## rhombohedral BaBi2HfO6 [R32, no. 155]
PBE results
average electron effective mass: 0.57 mₑ

## Hf2TaNiSi4 [Pm]
MACE-MPA-0 (machine-learned potential) results
remark: without LO-TO splitting
highest Γ-point phonon frequency: 406 1/cm